DFT results

Calculations on monoclinic PbGa₂Cl₆ (C2/c, No. 15) with r2SCAN+rVV10 yield a n(Pb 6s) per atom summed over filled states of 1.9, an occupied Pb 6s band centre relative to the VBM of -5.71 eV, a n(Pb 6p) per atom summed over filled states of 1.3, a n(Ga 4s) per atom summed over filled states of 1.0, an occupied Ga 4s band centre relative to the VBM of -6.97 eV and a n(Ga 4p) per atom summed over filled states of 1.6.